Calculated properties

With r²SCAN+rVV10, we obtain for an M-phase (P21/c) HfO$_{2}$ (001) film with 6 layers of metal ions and vacuum on both sides (4 H$_{2}$O adsorbed on each surface per 26 Å² cell) (remark: not checked against measurements) a diagonal component of the surface stress tensor along the 5.09 Å cell edge (tension positive) of -0.55 N/m, a transverse surface stress (90° to the 5.09 Å cell axis, tensile > 0) of 0.35 N/m and a magnitude of the surface stress f$_{xy}$ (x along the 5.09 Å cell edge) of 0.19 N/m.